Calculated properties

ensemble Monte Carlo (on r²SCAN's valleys corrected by HSE06) predicts that Zn2SiS4 (I-4, tetragonal) (bands: hse06, direction: fastest, kelvin: 300, field: 100, length: 50) has a maximum drift velocity of electrons of 1.26 10⁷ cm/s, a field at which electrons reach 90% of their maximum velocity of 89 kV/cm, a fall of the electrons' velocity between the field of its maximum and twice that field of 15 %, a drift velocity of electrons at 100 kV/cm of 1.19 10⁷ cm/s, a mean energy of electrons at 100 kV/cm of 0.134 eV and a mean velocity of electrons over their first 50 nm at 100 kV/cm of 1.18 10⁷ cm/s.
an optimally tuned hybrid (PBE-based) gives orthorhombic Y2TiO5 a tuned share of exact exchange at short range of 27.3 % and a spread of the Wannier function that it's tuned on of 1.22 Å².
DFT-r2SCAN gives the (100) surface of CuZn2AlS4 (I-4) a surface energy of 1.2 J/m².
QSGW with the vertex gives zinc(II) chloride (I-42d, tetragonal) a band gap by QSGW with the vertex of 7.24 eV and a least direct gap by QSGW with the vertex of 7.24 eV.
AMSET without the carriers' screening of phonons (r²SCAN's bands fitted to HSE06's, with spin-orbit coupling) predicts that HfH2S (R3m, rhombohedral) has a share of polar phonons in the pure crystal's scattering of electrons at 600 K of 71 %, a ratio of the best axis's peak power factor with electrons at 600 K by AMSET to the worst axis's at that doping of 2.1, a peak power factor with electrons at 600 K by AMSET along the best axis of 49.4 μW/(cm K²), a conductivity with 10¹⁹ electrons per cm³ at 600 K by AMSET of 83 S/cm and a mobility with 10¹⁹ electrons per cm³ at 600 K by AMSET of 52 cm²/(V s).
DFT-HSE06 gives AgIn5S8 (F-43m) a computed least direct gap of 1.01 eV.
DFT-HSE06 gives Na6SnBr8 (Fm-3m, cubic) a computed band gap of 3.9 eV.
DFT-r2SCAN predicts that LiPd6Te (Fm-3m, cubic) has a formation energy of -0.2 eV per atom.